Calculated properties

compound	symmetry	method	formation energy per atom [eV/atom]	observed
Co₂SiP	P2₁/c, No. 14	r²SCAN	-0.50	-
KLiMg₁₁O₁₀F₄	P3̄m1, No. 164	r²SCAN	-3.07	-
TiAlSi	Cmcm, No. 63	r²SCAN	-0.50	-
Co3ZnB2	P6/mmm	r²SCAN	-0.01	-
CrTi₂NbN₄	Cmmm, No. 65	r²SCAN	-1.43	-
GaCr₈Te₁₆	P3̄m1, No. 164	r2SCAN+rVV10	-0.37	-
CsRbBa3RhTa3O13	Cmcm	r2SCAN+rVV10	-2.93	-
InPS₄	I4̄, No. 82	HSE	-0.46	-
Sc2MgSb2Te	Immm	r²SCAN	-1.00	-
Zr₆TaIn₃C₆Bi₂	P3̄m1, No. 164	r2SCAN+rVV10	-0.72	-
Ba₄Cu₃Te₃	P3̄m1, No. 164	r²SCAN	-1.21	-
Er4BiSb3	Pm-3m	r²SCAN	-1.27	-
GaHf7Ge15AsO48	P1	r²SCAN	-2.29	-
CaMg₇O₈	Fmmm, No. 69	HSE	-2.77	-
Cd2AlTaO6	R-3	r²SCAN	-2.44	-
Pb₂ZrO₆	P4₂/mnm, No. 136	r²SCAN	-1.84	-
InCl	Cmcm, No. 63	r²SCAN	-0.98	InCl (P213): formation enthalpy = -44.5 kcal/mol (298 K)
VW₂B₄	Immm, No. 71	r²SCAN	-0.53	-
löllingite (FeAs₂)	-	r²SCAN	-0.14	formation enthalpy = -44 kJ/mol (orthorhombic)
Ta₃W₅Mo₄	C2/m, No. 12	r²SCAN	-0.12	-
Cu₃VO₄	P1̄, No. 2	r2SCAN+U	-1.32	-
CoNbO₄	I4₁md, No. 109	r²SCAN	-2.17	-
Tb₄As₂Se₃	Cm, No. 8	r2SCAN+rVV10	-2.00	-
ZnBe₂Te₃	Cc, No. 9	r²SCAN	-0.49	-
Sc₂OsSi₂	Pbam, No. 55	r²SCAN	-0.87	-
CdZn14Al	P-6m2	r2SCAN+rVV10	0.04	-
Y4NiV3O16	C222	r2SCAN+U	-2.83	-
Ac₄AsP₃	Pm3̄m, No. 221	r2SCANh	-1.81	-
CaCdIn(OH)S₃	R3̄m, No. 166	HSE06+D3	-1.31	-
VZn₂Al	P4/mmm, No. 123	r²SCAN	-0.20	-
HfGeO₄	I4̄, No. 82	r²SCAN	-2.77	-
Y4As2Se3	P-3m1	r2SCAN+D4	-1.93	-